Computed values

formula  functional  bulk modulus [GPa]  lab value
diamond cubic Si  DFT (PBEsol)  94  bulk modulus 100 GPa (cubic)